Calculated properties

Within DFT-HSE06, a silver dopant on a ruthenium site (Ag_Ru) in Ti3MoRu2 (No. 123) (1 in 8) is found to have a substitution energy E_sub of 2.4 eV.
A zirconium dopant on a tungsten site (Zr_W) in MgWRh2 (No. 123) (1 in 8) was studied in r2SCAN+SOC, where its substitution energy E_sub equals -1.4 eV.
Within DFT (LDA), a tin dopant on an aluminum site (Sn_Al) (next to 12 Al) in Cu2Al5 (No. 166) (1 in 35) (remark: doubtful: it includes the strain energy of another functional's geometry) is found to have a substitution energy E_sub of 0.8 eV.
Nb substituting for Ti in Ti2WAl (Fm-3m) (1 in 16) was studied in r2SCAN+SOC, where its substitution energy E_sub equals 0.2 eV.
A strontium dopant on a barium site (Sr_Ba) (18-fold site) in Ba3Ir4Ge16 (No. 69) (1 in 6) was studied in PET-OMAD-S (machine-learned potential), where its substitution energy E_sub equals 0.3 eV.
Within SevenNet-l3i5 (machine-learned potential), a gold dopant on a zinc site (Au_Zn) (9-fold site) in Y2PtZn5 (No. 11) (1 in 20) is found to have a substitution energy E_sub of -0.4 eV.
Within DFT-HSE06, Ga substituting for Al (next to 3 Al, 8 Ru and 3 Ti) in Ti2Ru4PtAl3 (Cm) (1 in 9) is found to have a substitution energy E_sub of 0.7 eV.
Within MS-B86bl, a platinum dopant on a molybdenum site (Pt_Mo) in MoAl5 (No. 167) (1 in 8) (remark: doubtful: it includes the strain energy of another functional's geometry) is found to have a substitution energy E_sub of 0.1 eV.
A germanium dopant on an antimony site (Ge_Sb) (4-fold site) in Ru9Zn7Sb8 (No. 225) (1 in 8) was studied in PET-MAD-S 1.6 (machine-learned potential), where its substitution energy E_sub equals 0.2 eV.
A selenium dopant on a sulfur site (Se_S) (site 2 of 6) in ordered HfS1.2Te0.8 (No. 156) (1 in 18) was studied in rev-vdW-DF2, where its substitution energy E_sub equals 0.5 eV.
A silver dopant on a niobium site (Ag_Nb) in Nb3Te4 (No. 176) (1 in 12) was studied in DFT-PBEsol, where its substitution energy E_sub equals 1.8 eV.
Within DFT-r2SCAN, an antimony dopant on a tin site (Sb_Sn) (4-fold site) in ordered SnGe0.5Si1.5N4 (No. 160) (1 in 4) is found to have a substitution energy E_sub of 2.3 eV.